Within MS0, tetragonal Al5As4Sb (space group I-4) (remark: doubtful: it includes the strain energy of another functional's geometry) is found to have a formation enthalpy of -0.6 eV/atom. rhombohedral Cs5CuSb2 (space group R-3m) was studied in r2SCAN+D3(BJ)-ATM, where its formation enthalpy equals -0.5 eV/atom. Within MACE-MPA-0 (machine-learned potential), trigonal HgAlTeBr (space group P3m1) (remark: doubtful: it relaxed to a cell whose proportions differ from the given one's by over 8%) is found to have a formation enthalpy of -0.6 eV/atom. triclinic Mg5CdS2Se2Te2 (space group P1) was studied in PBEsol, where its formation enthalpy equals -1.0 eV/atom. Within r2SCAN, tetragonal AgBiF4 (space group I41/amd) is found to have a formation enthalpy of -2.1 eV/atom. Within r2SCAN+SOC, SrCu2Si (space group P63/mmc) is found to have a formation enthalpy of -0.3 eV/atom. Within r2SCAN, ZrTi5N6 (space group P4/mmm) is found to have a formation enthalpy of -1.9 eV/atom. Within PBEsol, LaAuSn (space group P63/mmc) is found to have a formation enthalpy of -0.9 eV/atom. Within HSE06, Y2InAl (space group Amm2) (remark: doubtful: it includes the strain energy of another functional's geometry) is found to have a formation enthalpy of -0.6 eV/atom. Within vdW-DF3-opt1, cubic Zr4Rh4Bi3Sb (space group P-43m) is found to have a formation enthalpy of -0.8 eV/atom. Within MACE-MPA-0 (machine-learned potential), monoclinic Ag2CdSiSe2Te2 (space group C2) is found to have a formation enthalpy of -0.3 eV/atom. Within BEEF-vdW, tetragonal Zr3Ni2Ga (space group P4/mmm) is found to have a formation enthalpy of -0.4 eV/atom. monoclinic GaSb3Se3Te3 (space group Pm) was studied in revTPSS (remark: doubtful: it includes the strain energy of another functional's geometry), where its formation enthalpy equals -0.2 eV/atom. TaWS3Te (space group P3m1) was studied in r2SCAN+D3(BJ), where its formation enthalpy equals -0.9 eV/atom. Within rVV10, hexagonal NdHI2 (space group P63/mmc) is found to have a formation enthalpy of -1.5 eV/atom. Within r2SCAN+D3(BJ), tetragonal Ba4Sr2ZrO8 (space group I4/mmm) is found to have a formation enthalpy of -3.1 eV/atom. orthorhombic ZrPb2 (space group Cmcm) was studied in MACE-MPA-0 (machine-learned potential), where its formation enthalpy equals 0.0 eV/atom. Within SevenNet-l3i5 (machine-learned potential), rhombohedral Si9C (space group R3m) is found to have a formation enthalpy of 0.2 eV/atom. Within r2SCAN, MgPt2Al (space group P4/mmm) is found to have a formation enthalpy of -1.0 eV/atom. triclinic MgAs4O8 (space group P-1) was studied in r2SCAN+D3(BJ)-ATM, where its formation enthalpy equals -1.4 eV/atom. rhombohedral In2Al5N4As3 (space group R3m) was studied in r2SCAN+SOC, where its formation enthalpy equals -0.7 eV/atom. trigonal YIn6GaN8 (space group P3m1) was studied in PBEsol, where its formation enthalpy equals -0.2 eV/atom. orthorhombic Hf3ZrPd8 (space group Immm) was studied in PBEsol, where its formation enthalpy equals -0.8 eV/atom. Within SevenNet-l3i5 (machine-learned potential), cubic TaNb3Ni4Ga4 (space group P-43m) is found to have a formation enthalpy of -0.3 eV/atom. Within r2SCAN, tetragonal Cs2SeF2Br4 (space group I4/mmm) is found to have a formation enthalpy of -1.6 eV/atom. Within r2SCAN+D3(BJ), monoclinic CoAsO4 (space group C2/m) is found to have a formation enthalpy of -1.3 eV/atom. Within MACE-MPA-0 (machine-learned potential), rhombohedral NaTi2BiO6 (space group R3) is found to have a formation enthalpy of -2.6 eV/atom. LaNiCuSi (space group P-6m2) was studied in HSE06 (remark: doubtful: it includes the strain energy of another functional's geometry), where its formation enthalpy equals -0.5 eV/atom. orthorhombic GaAlNAs (space group Pmn21) was studied in PBEsol, where its formation enthalpy equals -0.3 eV/atom. Within MS-PBEl, orthorhombic Ti2In (space group Cmcm) is found to have a formation enthalpy of -0.2 eV/atom. Within PET-OMat-S (machine-learned potential), Ga4Cd (space group C2/m) is found to have a formation enthalpy of 0.0 eV/atom. Within PBEsol, rhombohedral Ba3P2Se8 (space group R-3m) is found to have a formation enthalpy of -1.0 eV/atom.